First-principles data

interstitial C atom at the boundary between fcc Rh grains meeting on (1 -4 1)/(-11 -4 5), asymmetric Σ27, 35.4°, site no. 3 of 129 in order of increasing energy from a machine-learning potential, 1.09 solutes per nm² by DFT-r2SCAN (remark: not checked against measurements) => segregation energy from its most stable site in bulk Rh (negative if bound) -0.99 eV